- Si$_{7}$Ge (P$\bar{4}$3m): DFT-r2SCAN calculated band gap 0.59 eV